Computed values

[DFT (PBEsol)] Ti4NiGaN2 [P-6m2]: formation energy per atom = -1.22 eV/atom
[vdW-DF3-opt2] TiRe2S4Se2 [P3m1], external pressure of 4 GPa: electronic DOS in a window of about ±0.2 eV centered on the Fermi energy = 0.670 states/eV per atom
[OFR2] Tl3GaAlSb5 [Imm2], -0.8% biaxial strain parallel to (010): electronic DOS in a window of about ±0.2 eV centered on the Fermi energy = 0.054 states/eV per atom
[rev-vdW-DF2] WTiSSe3 [C2/m], external pressure of 0.5 GPa: electronic DOS in a window of about ±0.4 eV centered on the Fermi energy = 0.615 states/eV per atom
[PET-OMat-S (machine-learned potential)] W2CoPt9 [P4/mmm]: formation energy per atom = -0.14 eV/atom
[RPA@r²SCAN] TaCoNiGa [F-43m]: formation energy per atom = -0.30 eV/atom
[SevenNet-l3i5 (machine-learned potential)] Ag3Cu3Al [R3m]: V/N = 15.1 Å³/atom
[DFT (PBEsol)] Ni3CuO [Pm-3m]: bulk modulus B_0 = 201 GPa
[HSE06+D3] beta-O, external pressure of 1 GPa: total magnetic moment per atom = 1.00 Bohr magnetons per atom
[DFT (PBEsol)] SrCaY4O8 [Amm2], -1.2% biaxial strain parallel to (001): total energy per atom referenced to zero strain = 3.302 meV per atom, average of the two in-plane principal stresses (tension taken as positive) = -2.938 GPa
[rev-vdW-DF2] NbMo2Se4Te2 [P-6m2]: V/N = 23.0 Å³/atom
[PBEsol+U] Rb2UBr6 [Fm-3m], +4.5% biaxial strain parallel to (001): largest local spin magnetic moment μ_spin = 2.099 μB